Computed values

When O diffusion along the Σ11 (113)[1-10] symmetric tilt grain boundary in fcc Ag is calculated with RPBE (remark: the same calculation in r2SCAN missed its lab check), the ΔE<sub>seg</sub> (reference: most stable solute site in bulk Ag, negative = segregation favored) is -0.40 eV.